Computed values

The (010) surface of PuCoC2 (space group Amm2) (11.2 Å film) was studied in DFT-PBEsol (remark: doubtful), where its net spin moment equals 1.2 Bohr magnetons per atom.